{"formula": "trigonal YScGa2O6", "sg": "P-3m1", "case": "under biaxial strain of -1.5% in the (10-10) plane", "xc": "r2SCAN meta-GGA", "hole effective mass (harmonic mean over directions) [m_0]": 1.174, "E_strain [meV per atom]": 4.744, "direction-averaged in-plane stress σ_ip (positive for tension) [GPa]": -4.287}
{"formula": "orthorhombic sodium oxide (Na2O)", "sg": "Pnma", "case": "+2% [100] uniaxial strain", "xc": "DFT-LDA", "remark": "doubtful", "hole effective mass (harmonic mean over directions) [m_0]": 0.995}
{"formula": "tetragonal thallium tetrafluoroaluminate (TlAlF4)", "sg": "I4/mcm", "xc": "PW91", "hole effective mass (harmonic mean over directions) [m_0]": 1.335}
{"formula": "rhombohedral strontium orthovanadate (Sr3V2O8)", "sg": "R-3m", "case": "+1.2% [0001] uniaxial strain", "xc": "vdW-DF", "hole effective mass (harmonic mean over directions) [m_0]": 2.215, "E_strain [meV per atom]": 0.894, "σ_uniaxial (tensile > 0) [GPa]": 1.563}
{"formula": "orthorhombic mercuric sulfate (HgSO4)", "sg": "Pmn21", "case": "in the CdSO4 lattice", "xc": "PW91", "remark": "doubtful", "hole effective mass (harmonic mean over directions) [m_0]": 1.374}
{"formula": "In2ScLaO6", "sg": "P-6m2", "xc": "r2SCAN meta-GGA", "hole effective mass (harmonic mean over directions) [m_0]": 0.884, "Hill shear modulus [GPa]": 21.25, "Hill Young's modulus E_H [GPa]": 60.58, "elastic stiffness coefficient c11 [GPa]": 190.8, "elastic stiffness coefficient c12 [GPa]": 179.2}
{"formula": "orthorhombic Ba3Ti2SnO9", "sg": "Amm2", "xc": "LAK", "remark": "doubtful", "hole effective mass (harmonic mean over directions) [m_0]": 1.361}
{"formula": "4H-GeC", "sg": "P63mc", "case": "+2% biaxial strain in the (0001) plane", "xc": "GGA-PBEsol", "hole effective mass (harmonic mean over directions) [m_0]": 0.384, "E_strain [meV per atom]": 13.38, "direction-averaged in-plane stress σ_ip (positive for tension) [GPa]": 8.900}
{"formula": "Al3As2Sb", "sg": "P3m1", "case": "+1.5% biaxial strain in the (10-10) plane", "xc": "r2SCAN meta-GGA", "hole effective mass (harmonic mean over directions) [m_0]": 0.251, "E_strain [meV per atom]": 4.814, "direction-averaged in-plane stress σ_ip (positive for tension) [GPa]": 2.022}
{"formula": "monoclinic K2Sn2Se5", "sg": "C2/c", "case": "at 4.5 GPa", "xc": "DFT-LDA", "hole effective mass (harmonic mean over directions) [m_0]": 0.654}
{"formula": "tetragonal BaSr2Ti3O9", "sg": "P4/mmm", "case": "+3% [110] uniaxial strain", "xc": "DFT-LDA", "hole effective mass (harmonic mean over directions) [m_0]": 1.148}
{"formula": "tetragonal Sr2ScTaO6", "sg": "P4/mmm", "case": "+5.4% [110]/[001] shear strain", "xc": "DFT-LDA", "remark": "doubtful", "hole effective mass (harmonic mean over directions) [m_0]": 1.408}
{"formula": "CuInCl4", "sg": "P2/m", "xc": "r2SCAN meta-GGA", "remark": "doubtful", "hole effective mass (harmonic mean over directions) [m_0]": 4.456}
{"formula": "rhombohedral ScGaAl2O6", "sg": "R3", "case": "+1% [0001] uniaxial strain", "xc": "GGA-PBEsol", "remark": "doubtful", "hole effective mass (harmonic mean over directions) [m_0]": 4.073}
{"formula": "orthorhombic B2Al3P2As3", "sg": "Imm2", "xc": "GGA-PBEsol", "hole effective mass (harmonic mean over directions) [m_0]": 0.269, "Hill shear modulus [GPa]": 56.37, "Hill Young's modulus E_H [GPa]": 141.6, "Poisson's ratio (Voigt–Reuss–Hill average)": 0.256, "empirically estimated Vickers hardness [GPa]": 8.512}
{"formula": "monoclinic SiGeP2O", "sg": "P21", "case": "under biaxial strain of +0.5% in the (010) plane", "xc": "r2SCAN meta-GGA", "hole effective mass (harmonic mean over directions) [m_0]": 0.793, "E_strain [meV per atom]": 0.263, "direction-averaged in-plane stress σ_ip (positive for tension) [GPa]": 0.598}
{"formula": "rhombohedral Ga3ScO6", "sg": "R3", "xc": "GGA-PBE", "hole effective mass (harmonic mean over directions) [m_0]": 2.078}
{"formula": "SnSiO4", "sg": "C2", "case": "at 1.5 GPa", "xc": "GGA-PBE", "remark": "doubtful", "hole effective mass (harmonic mean over directions) [m_0]": 6.022}
{"formula": "LiAsSe2", "sg": "C2/m", "xc": "GGA-PBE", "hole effective mass (harmonic mean over directions) [m_0]": 0.360}
{"formula": "monoclinic YInGa4Al2N8", "sg": "Pm", "case": "-1.2% [100] uniaxial strain", "xc": "GLLB-SC", "hole effective mass (harmonic mean over directions) [m_0]": 1.025}
{"formula": "trigonal tin nitride (Sn3N4)", "sg": "P31c", "xc": "DFT-LDA", "remark": "doubtful: the gap is so narrow that the bands may be inverted", "hole effective mass (harmonic mean over directions) [m_0]": 1.476}
{"formula": "LaLuO3", "sg": "C2/m", "case": "+2% uniaxial strain along [100]", "xc": "GGA-PBEsol", "remark": "doubtful", "hole effective mass (harmonic mean over directions) [m_0]": 2.033}
{"formula": "monoclinic TaVO5", "sg": "P21/m", "case": "+0.5% [100] uniaxial strain", "xc": "GGA-PBE", "hole effective mass (harmonic mean over directions) [m_0]": 2.488}
{"formula": "hexagonal ordered W0.75Mo0.25S2", "sg": "P-6m2", "case": "under biaxial strain of +1.5% in the (0001) plane", "xc": "PBE+D3(BJ)", "hole effective mass (harmonic mean over directions) [m_0]": 0.618, "E_strain [meV per atom]": 6.790, "direction-averaged in-plane stress σ_ip (positive for tension) [GPa]": 4.236}
{"formula": "tetragonal ordered Hf0.5Zr0.25Ti0.25O2", "sg": "I-4", "case": "under biaxial strain of +2.4% in the (100) plane", "xc": "GGA-PBE", "remark": "doubtful", "hole effective mass (harmonic mean over directions) [m_0]": 2.044}
{"formula": "cubic GeTiO4", "sg": "F-43m", "case": "in the GeSiO4 lattice", "xc": "GGA-PBEsol", "remark": "doubtful", "hole effective mass (harmonic mean over directions) [m_0]": 2.307}
{"formula": "rhombohedral Sr3W2O9", "sg": "R-3c", "xc": "DFT-LDA", "hole effective mass (harmonic mean over directions) [m_0]": 2.323}
{"formula": "monoclinic ordered Sn1.5Ge0.5SiN4", "sg": "Pm", "case": "under biaxial strain of +1.2% in the (001) plane", "xc": "GGA-PBEsol", "remark": "doubtful", "hole effective mass (harmonic mean over directions) [m_0]": 1.562}
{"formula": "tetragonal Sr2PbSn3O9", "sg": "P4/mmm", "case": "at 4 GPa", "xc": "LAK", "hole effective mass (harmonic mean over directions) [m_0]": 1.439}
{"formula": "orthorhombic ZrSi2O6", "sg": "C222", "case": "uniaxial strain ∥ [100]: +2%, transverse dimensions constant", "xc": "optB88-vdW", "remark": "doubtful", "hole effective mass (harmonic mean over directions) [m_0]": 2.381}
{"formula": "alpha-NaOH", "sg": "Cmcm", "case": "+3% biaxial strain in the (001) plane", "xc": "PBEsol+D3(BJ)", "hole effective mass (harmonic mean over directions) [m_0]": 1.325}
{"formula": "SnSi4C5", "sg": "Imm2", "case": "-1% biaxial strain in the (001) plane", "xc": "mBJ", "hole effective mass (harmonic mean over directions) [m_0]": 0.629}